DFT results

cubic potassium hexahydridoplatinate (Fm-3m)
functional: PBE
calculated largest gap near EF: 3.990 eV
calculated occupied-unoccupied gap: 3.990 eV

monoclinic ordered HfS0.5SeTe0.5 (Pm)
functional: r2SCAN+D3(BJ)
volume per atom: 26.1 Å³/atom

ilmenite cadmium metastannate, (0001) slab, thickness t = 15.0 Å
functional: MACE-MPA-0 (machine-learned potential)
surface formation energy: 0.63 J m-2

trigonal zirconium titanium carbide (ZrTi2C3) (P-3m1), P-for-C substitution (next to 3 Ti and 3 Zr), on 1 of 12 sublattice sites
functional: r²SCAN
unit cell dimension a: 3.202 angstrom
lattice parameter c: 7.803 angstrom
mean dopant-site bond length (CN = 6): 2.394 angstrom
ΔV/V (per-atom volumes): 3.811 %

TiVS4 (P2/m), sheet, 1 layer
functional: LDA
remark: doubtful: it includes the strain energy of another functional's geometry
ΔHf: -1.25 eV/atom

cubic intermetallic Sr11In3Al4 (Fm-3m), neutral missing Sr atom (14-fold site), relative to the pure elements, supercell of 36 atoms
functional: SevenNet-l3i5 (machine-learned potential)
formation energy: 0.87 eV

titanium monosilicide, slab model of the (010) surface, thickness ≈ 8 Å, Ta substituted for the outermost Ti
functional: r²SCAN
workfunction: 3.91 eV

trigonal Ge3C (P3m1), neutral missing Ge atom (site 4 of 6), 32-atom simulation cell
functional: PBE+D3(BJ)
remark: doubtful
electronic density of states near the Fermi level (within about 0.4 eV): 0.176 states/eV per atom

Hf2CN (P4/mmm), (110) surface, 4.6 Å film
functional: PBE
avg. NN distance rNN: 2.207 angstrom
extent of the slab's atomic coordinates along the surface normal: 2.386 angstrom
minimum interatomic distance: 2.161 angstrom

Li2SnF6 (P-31m), (10-10) surface, 8.7 Å film
functional: HSE06
calculated minimum direct band gap: 7.945 eV

cubic ordered Si0.5Sn0.375Ge0.125 (P-43m)
functional: PBEsol
electronic density of states near the Fermi level (within about 0.4 eV): 0.048 states/eV per atom
arithmetic mean of the Voigt and Reuss shear moduli: 40.92 GPa
VRH Young's modulus: 101.5 GPa
highest phonon frequency at q = 0 for the cell used in the calculation: 356.4 cm⁻¹
energy relative to the composition-weighted average of SiSn and SiGe in their F-43m forms: 23.28 meV atom⁻¹
ν_VRH: 0.240

orthorhombic tantalum titanium silicide (TaTi3Si4) (Pmmm), Sn-for-Ta substitution, on 1 of 4 sublattice sites
functional: PBEsol
electronic density of states near the Fermi level (within about 0.4 eV): 0.576 states/eV per atom

B2 potassium iodide, (110) slab, thickness t = 6.1 Å
functional: HSEsol
calculated electronic band gap: 4.05 eV
lab value: bulk KI (rocksalt, Fm-3m): band gap = 6.0 eV

RbKH2 (R-3m)
functional: PET-OMAD-S (machine-learned potential)
remark: without LO-TO splitting
maximum zone-center phonon frequency (no LO-TO splitting): 656 cm⁻¹

Cs2AgBiCl6 double perovskite (Fm-3m), Ti substituting for Bi, 1 in 4
functional: PBE
unit cell dimension a: 10.85 angstrom
mean dopant-site bond length (CN = 6): 2.459 angstrom
ΔV/V (per-atom volumes): -2.647 %

tetragonal hafnium tantalum niobium carbide (HfTaNbC3) (I4mm), (110) slab, thickness t = 4.5 Å
functional: PET-OMat-S (machine-learned potential)
surface formation energy: 1.53 J m-2

trigonal rhenium tungsten molybdenum oxide (ReWMoO9) (P3m1)
functional: PET-MAD-S 1.6 (machine-learned potential)
Debye temperature from elastic wave velocities: 596.1 K

Ga3AlN3As (P3m1), O substituting for N (site 3 of 3), 1 in 12
functional: SevenNet-l3i5 (machine-learned potential)
remark: doubtful: it relaxed to a cell whose proportions differ from the given one's by over 8%
energy of substitution: -1.43 eV

rhombohedral tantalum niobium carbide (Ta3NbC3) (R3m)
functional: PBEsol
unit cell dimension a: 3.109 angstrom
lattice parameter c: 30.49 angstrom

orthorhombic tantalum tungsten nitride (TaWN2) (Imm2), (100) slab, thickness t = 5.8 Å
functional: vdW-DF
workfunction: 4.27 eV

indium phosphide, slab model of the (110) surface, thickness ≈ 8 Å, As substituted for the outermost P
functional: PBE
electron affinity: 3.88 eV

monoclinic hafnium zirconium nitride (Hf5ZrN6) (C2/m)
functional: PBEsol
volume per atom: 11.4 Å³/atom

AgP2 (P21/c), (001) surface, 14.5 Å film
functional: HSE06@PBE
ionization potential (IP): 5.53 eV

alpha-PbO2-type germanium dioxide, (100) slab, thickness t = 6.5 Å
functional: PBEsol
avg. NN distance rNN: 1.838 angstrom
extent of the slab's atomic coordinates along the surface normal: 6.351 angstrom
minimum interatomic distance: 1.786 angstrom

rhombohedral cesium rubidium lead chloride (CsRb3PbCl6) (R-3c)
functional: PBE
remark: doubtful
reciprocal of the direction-averaged inverse hole effective mass: 3.229 m_e

trigonal ordered Mg0.25Zn0.75S0.5Te0.5 (P3m1), (11-20) slab, thickness t = 10.4 Å
functional: PBE
avg. NN distance rNN: 2.450 angstrom
extent of the slab's atomic coordinates along the surface normal: 9.182 angstrom
minimum interatomic distance: 2.259 angstrom

ScAlB2N4 (Pm)
functional: AM05
volume per atom: 8.8 Å³/atom

AuAl (Pnma), (001) surface, 12.5 Å film
functional: LDA
workfunction: 4.54 eV

L21 NbRu2Al, (110) slab, thickness t = 4.3 Å
functional: r2SCAN+rVV10
remark: doubtful: it includes the strain energy of another functional's geometry
surface formation energy: 2.90 J m-2

chromium diboride, slab model of the (11-20) surface, thickness ≈ 7 Å
functional: PBEsol
workfunction: 5.61 eV

tetragonal intermetallic RuCoAl (I4mm), (100) slab, thickness t = 4.3 Å
functional: PBEsol
workfunction: 4.30 eV

orthorhombic ordered PbS0.25Se0.5Te0.25 (Pmm2)
functional: PBEsol
unit cell dimension a: 4.335 angstrom
b-axis lattice constant: 6.172 angstrom
lattice parameter c: 8.724 angstrom